crystal	system	theory	remark	result
Sn segregant at the Ta-terminated Cu(111)/WC-type TaN(0001) coincidence interface	A = 0.66 nm² per solute, coincidence lattice of 4:3 surface meshes, azimuthal rotation 30°, TaN strained by -0.6% and -0.6%	DFT-r2SCAN	not checked against measurements; an idealized interface, with no sites tried inside the TaN; the host has moments that may be an artifact; the conductor would break within itself first	E_seg,FS (solute, bulk Cu substitutional site to TaN fracture surface, negative if bound) -1.60 eV
F solute at the Σ5(310)[001] STGB in fcc Cu	0.81 nm² per solute atom	DFT-r2SCAN	not checked against measurements	E(solute at its most stable site on either fracture surface) − E(solute on a substitutional site in bulk Cu) -2.77 eV
Zn at the Cu(111)/TiN(111) coincidence interface with N-terminated TiN	A = 0.66 nm² per solute, coincidence lattice of 4:3 surface meshes, azimuthal rotation 30°, TiN strained by -2.4% and -2.4%	DFT-r2SCAN	not checked against measurements; an idealized interface, with no sites tried inside the TiN	solute free-surface segregation energy, Cu fracture surface vs bulk Cu substitutional site (negative if favourable) -0.24 eV
Cl at the coincidence interface of Cu(111) with β-Si3N4(0001)	one solute atom per 0.50 nm², matched at 9:1 surface cells, rotated by 0°, Si3N4 strained by -0.3% and -0.3%	DFT-r2SCAN	not checked against measurements; an idealized interface, with no sites tried inside the Si3N4; the conductor would break within itself first; the fracture surfaces are metastable; includes a transfer of charge that parted faces wouldn't have	E_seg,FS (solute, bulk Cu substitutional site to Si₃N₄ fracture surface, negative if bound) -3.53 eV
Mg at the coincidence heterointerface formed by Ta-terminated trigonal Ta₂N(0001) and Cu(111)	A = 0.72 nm² per solute, coincidence lattice of 13:9 surface meshes, azimuthal rotation 13.9°, Ta₂N strained by -1.2% and -1.2%	DFT-r2SCAN	not checked against measurements; an idealized interface, with no sites tried inside the Ta2N; the conductor would break within itself first	solute free-surface segregation energy, Cu fracture surface vs bulk Cu substitutional site (negative if favourable) -0.59 eV